We ran PBEsol ΔSCF on r²SCAN+rVV10 geometries on a C atom (in C8H8O2Ru; bonded to O and Ru, and to 3 Ru of the surface; one of 2 alike) of reacted tricarbonyl(1,3-cyclohexadiene)ruthenium (split into C8H8O2Ru (on Ru) and CO (on Ru)) on pristine ruthenium (0001) substrate (adsorbed at an areal density of 0.99/nm²) (remark: not checked against measurements; other products may be lower) and found that its core-level C 1s binding-energy shift (relative to C bonded to O and Ru in gaseous Ru(chd)(CO)3, after adding the adsorbate-free surface's work function) is -2.41 eV. When a C atom (bonded to 3 H and Al; 0.2 Å below the adsorbate-free surface's top heavy atom) of intact adsorbed AlMe2(OiPr) on HfO2 (amorphous, 6.7 surface OH per nm²) (adsorbed at an areal density of 0.84/nm²) is calculated with HSE06 ΔSCF on r²SCAN+rVV10 geometries (remark: not checked against measurements; one small patch, and a learned potential made the glass), the C 1s CLS (reference: C bonded to 3 H and Al in AlMe2(OiPr) gas) is -1.77 eV. When a C atom (in C4F6; bonded to 2 C and F) of reacted hexafluorobutadiene (inserted into a surface Si-O bond) on amorphous SiO2 after drying, with 1.4 free OH/nm² and exposed, strained Si centers (adsorbed at an areal density of 0.69/nm²) is calculated with HSE06 ΔSCF on r²SCAN+rVV10 geometries (remark: not checked against measurements; one small patch, and a learned potential made the glass; the surface is metastable, as it has a lower form; other products may be lower), the core-level C 1s binding-energy shift (relative to C bonded to 2 C and F in gaseous C4F6) is -0.82 eV. We ran r²SCAN ΔSCF on r²SCAN+rVV10 geometries on a C atom (in C5H5Mg; bonded to H, 2 C and Mg; one of 5 alike) of the adsorbed product of the step Si-H* + MgCp2 → Si-Mg(C5H5)* + CpH on H-terminated Si(100)-(2×1) (one H per dimer atom) (adsorbed at an areal density of 0.85/nm²) (remark: not checked against measurements; the product may have lower forms) and found that its C 1s core-level shift (CLS) referenced to the C atom with H, 2 C and Mg neighbors in an isolated MgCp2 molecule is -0.43 eV, its initial-state part of the C 1s shift (relative to C bonded to H, 2 C and Mg in gaseous MgCp2) is 0.70 eV and its final-state (screening) part of the C 1s shift (relative to C bonded to H, 2 C and Mg in gaseous MgCp2) is -1.13 eV.